Calculated properties

Magnesium substituting for germanium (Mg(Ge)) (4-fold site) in Al6Ge5 (space group No. 167) (substitution level 1/20) was studied in r2SCAN, where its ΔE_sub equals 1.8 eV.
Ca substituting for Te in TeO3 (space group R-3c) (1 in 8) was studied in r2SCAN (remark: doubtful), where its ΔE_sub equals 3.3 eV.
Se substituting for Sb in SrCa8Sb6 (space group R-3) (1 in 12) was studied in SevenNet-l3i5 (machine-learned potential), where its ΔE_sub equals -1.5 eV.
Within PBEsol, gold substituting for copper (Au(Cu)) in MnCuGa (space group No. 194) (substitution level 1/12) is found to have a ΔE_sub of 0.2 eV.
Cobalt substituting for ruthenium (Co(Ru)) in Mg3Ru2Ga3 (space group No. 189) (substitution level 1/6) was studied in WC (remark: doubtful: it includes the strain energy of another functional's geometry), where its ΔE_sub equals 0.4 eV.
Within MACE-MPA-0 (machine-learned potential), antimony substituting for tin (Sb(Sn)) in Ca3Ir4Sn4 (space group No. 121) (substitution level 1/12) is found to have a ΔE_sub of 0.0 eV.
Within PBEsol, tantalum substituting for niobium (Ta(Nb)) in NbMo7 (space group No. 166) (substitution level 1/4) is found to have a ΔE_sub of -0.1 eV.
Bi substituting for Mg (next to 2 S and 2 Te) in Mg3Zn3S2Te4 (space group P1) (1 in 9) was studied in HSE06, where its ΔE_sub equals 3.4 eV.